DFT-PBEsol predicts that Sc$_2$GaP (scandium gallium phosphide) in No. 63 (+0.5% (001) biaxial strain) (remark: without LO-TO splitting) has an ω$_{max}$(Γ) of 370 cm-1.

r2SCAN+D3(BJ) predicts that ScSeF in No. 12 (+0.75% (001) biaxial strain) has a cell volume per atom of 18 A^3/atom.

BKS (force field) gives low cristobalite (SiO$_2$) (ε_[001] = +3%, uniaxial) an energy relative to the unstrained structure of 1.575 meV atom⁻¹ and a uniaxial normal stress (compression negative) of 1.246 GPa.

AM05 predicts that Ca$_4$GeSe$_5$ in No. 79 (remark: doubtful: it includes the strain energy of another functional's geometry) has a formation enthalpy of -1.6 eV per atom.

DFT-PBEsol gives Ba$_4$SbBiO in No. 107 a B$_0$ of 34 GPa.

PBEsol+D3(BJ) predicts that NaLaOsH$_6$ (sodium lanthanum osmium hydride) in No. 216 has an electron effective mass m* of 0.71 m_e.

r2SCAN+D3(BJ) gives ZnK2GeO4 in I-4 a static ε$_r$ of 8.

DFT (r2SCAN) gives Mg2CdHgSe4 in Pm (remark: doubtful) a mean electronic dielectric constant ε$_∞$ of 5.600 and a n$_∞$ (orientational average) of 2.366.

PBEsol+DMFT gives L12 PtFe$_3$ (+2.4% (110) biaxial strain) a maximum PM-phase persistent d-shell moment of 2.367 Bohr magnetons and a maximum short-time (τ = 0) d-shell moment of 2.689 Bohr magnetons.

GFN1-xTB (tight binding) predicts that CGeSi$_6$ in No. 160 has a density of states within about 0.2 eV of the Fermi energy of 0.430 states/eV per atom.

HISS predicts that BaAg3Ge in I4mm has a c$_{33}$ of 81.69 GPa, a c$_{44}$ of 17.25 GPa, an isotropic Poisson ratio (VRH) of 0.331, a longitudinal acoustic velocity (polycrystalline average) of 3.326 km/s, a polycrystalline shear wave velocity of 1.671 km/s and a θ$_D$^el of 192.5 K.

r2SCAN+D3(BJ) gives MgCdZn$_3$O$_5$ (magnesium cadmium zinc oxide) in No. 160 a cell volume per atom of 12 A^3/atom.